Compound & Space group & System & Functional & Nearest-neighbour Re–P distance, charge state -1 [Å] & Distance of the Re atom from the lattice site, charge -1 [Å] \\
\hline
InAlP2 & P-4m2 & Re on In's site & DD-RSH-CAM & 2.31 & 0.02 \\